{"compound": "Si-Cl bond cleavage in Si(SiH3)3-Cl (cluster model of halogen-etched Si) by aqueous HF2⁻", "system": "3 added explicit waters, c(etchant) = 1 mol/L, along the associative path", "method": "LC-ωPBE-D3(BJ)/SMD//B3LYP-D4", "remark": "this method missed its lab check; no saddle was found, so a constrained structure stands in for it", "G(TS2) − G(separated reactants) for the Si–Cl bond-breaking step at 25 °C [kJ/mol]": 0.4}
{"compound": "acid hydrolysis of the In–As bond in the InAs cluster model In(OH)2(H2O)-AsH2 by aqueous H3O⁺", "system": "6 additional explicit water molecules, 1 M etchant, hydrolysis", "method": "LC-ωPBE-D3(BJ)/SMD//B3LYP-D4", "remark": "this method missed its lab check; the vibrations don't confirm a saddle; includes the metal's uptake of water; the metal may hold too few waters", "G(TS2) − G(separated reactants) for the In–As bond-breaking step at 25 °C [kJ/mol]": 3.9}
{"compound": "breaking of the Si–N bond in the SiCN model compound Si(CH3)(NH2)2-NHSiH3 by HF combined with HCl under aqueous conditions", "system": "reactants plus 3 explicit H2O, preformed etchant complex conc. 1 M, associative mechanism", "method": "r2SCAN-D4/SMD//B3LYP-D4", "remark": "this method missed its lab check; in ωB97M-V/SMD it lies below a neighboring minimum, so is no barrier from that side", "free energy at 25 °C of the second activated complex (2 hydrogen transfers) relative to the sum of the individual reactant free energies [kJ/mol]": -60.5, "Gibbs free energy of TS3 (H transfer) relative to the separated reactants at 25 °C [kJ/mol]": -57.6}
{"compound": "wet-etch step in which aqueous H2O2 breaks the Zr-O bond of the ZrO2 cluster model Zr(OH)F2-OZr(OH)3 while keeping its own O-O bond", "system": "explicit solvation by 3 further H2O, 1 mol dm⁻³ etchant, mechanism in which the metal first coordinates the new ligand", "method": "ωB97M-V/SMD//B3LYP-D4", "remark": "this method missed its lab check; in ωB97M-V/SMD it lies below a neighboring minimum, so is no barrier from that side; includes the metal's uptake of water; the metal may hold too few waters; forms with a further bridge, which can be much lower, were left out", "Gibbs free energy change from the isolated reactants to the second transition state (hydrogen transfer) at 25 °C [kJ/mol]": -94.5}